{"formula": "InGa₄Sb₅", "sg": "I4̄", "case": "(100)-oriented surface, d_slab = 14.7 Å", "xc": "r²SCAN", "electron affinity (EA) [eV]": 4.05}
{"formula": "BeZn₃Se₄", "sg": "R3m", "case": "(112̄0)-oriented surface, d_slab = 7.8 Å", "xc": "HSE06", "electron affinity (EA) [eV]": 3.21}
{"formula": "TlCdBr₃", "sg": "Pnma", "case": "(001)-oriented surface, d_slab = 7.6 Å", "xc": "PBEsol", "electron affinity (EA) [eV]": 3.14}
{"formula": "Fr5HF4", "sg": "I4/m", "case": "(001) surface, 12.3 Å film", "xc": "HSE06", "remark": "doubtful", "electron affinity (EA) [eV]": 0.57}
{"formula": "In2Ga2BAs5", "sg": "R3m", "case": "(11-20) surface, 4.0 Å film", "xc": "r2SCAN+D3(BJ)", "electron affinity (EA) [eV]": 3.68}
{"formula": "AsO2", "sg": "Pnma", "case": "sheet, 1 layer", "xc": "rev-vdW-DF2", "electron affinity (EA) [eV]": 5.47}
{"formula": "ZB indium(III) phosphide", "case": "(110)-oriented surface, d_slab = 6.2 Å", "expt.": "electron affinity 4.38 eV (single crystal, (110) face, photoelectric threshold minus gap)", "xc": "mBEEF", "electron affinity (EA) [eV]": 4.56}
{"formula": "MnPdO4", "case": "F substituting for O (next to 2 Mn and 1 Pd) in a sheet, 1 in 24", "xc": "r2SCAN+rVV10", "remark": "not the ground state", "electron affinity (EA) [eV]": 6.55}
{"formula": "TeSe₂", "case": "V_Te⁰ in a sheet, cell size N_atoms = 36", "xc": "HSE12", "remark": "doubtful: the run may have ended in a false, metastable or unconverged electronic or spin state", "electron affinity (EA) [eV]": 5.98}
{"formula": "Mg₂AgInSe₄", "sg": "Cm", "case": "(010)-oriented surface, d_slab = 6.4 Å", "xc": "BLYP", "electron affinity (EA) [eV]": 3.90}
{"formula": "NaCuC₂", "sg": "P4/mmm", "case": "(110)-oriented surface, d_slab = 10.5 Å", "xc": "HISS", "electron affinity (EA) [eV]": 3.48}
{"formula": "Ga₂SeS", "sg": "Pm", "case": "nanosheet, layer number N = 1", "xc": "TASK", "electron affinity (EA) [eV]": 2.93}
{"formula": "HPN₂", "sg": "P2₁2₁2₁", "case": "(100)-oriented surface, d_slab = 9.3 Å", "xc": "WC", "electron affinity (EA) [eV]": 3.59}
{"formula": "dicalcium stannate (Ca₂SnO₄)", "sg": "Pbam", "case": "(100)-oriented surface, d_slab = 11.5 Å", "xc": "r2SCAN+rVV10", "electron affinity (EA) [eV]": 3.70}
{"formula": "Ba₄GeBr₄", "sg": "C2/m", "case": "(001)-oriented surface, d_slab = 10.0 Å", "xc": "PBEsol", "electron affinity (EA) [eV]": 2.65}
{"formula": "Mg2Cd2Se3Te", "sg": "R3m", "case": "(11-20) surface, 6.5 Å film", "xc": "r²SCAN", "electron affinity (EA) [eV]": 3.51}